{"compound": "[MnCl4(H2O)2]⁻ dissolved in water", "system": "octahedral, quintet", "method": "ωB97M-V/SMD//B3LYP-D4 with no outer waters", "lowest Wiberg bond order from Mn to Cl": 0.46, "highest Wiberg bond order from Mn to Cl": 0.47, "Wiberg bond order from Mn to water": 0.12}